First-principles data

MS1 predicts that IrPd$_{7}$ intermetallic [Fm$\bar{3}$m] has a DOS near E$_{F}$ (about ±0.4 eV) of 1.510 states/eV per atom.

HSE06 predicts that iridium incorporated on the titanium sublattice ($\mathrm{Ir_{Ti}}$) (3-fold site) in titanium carbide Ti$_{8}$C$_{5}$ [R$\bar{3}$m] (sublattice concentration 1/16) has a DOS near E$_{F}$ (about ±0.4 eV) of 0.373 states/eV per atom.

r2SCAN+SOC gives Sn substituting for Si in MgLaPdSi2 [I-4m2] (1 in 10) a DOS near E$_{F}$ (about ±0.4 eV) of 0.255 states/eV per atom.

r2SCAN gives vanadium incorporated on the manganese sublattice (5-fold site) in eta-manganese(II) nitride [I4/mmm] (6.67% V substitution) (remark: not the ground state; doubtful) a DOS near E$_{F}$ (about ±0.4 eV) of 0.472 states/eV per atom, a spin polarization near E$_{F}$ of -3.05 %, a total spin magnetic moment of the cell of 46.19 μ_B and a largest on-site spin moment of 3.282 μ_B.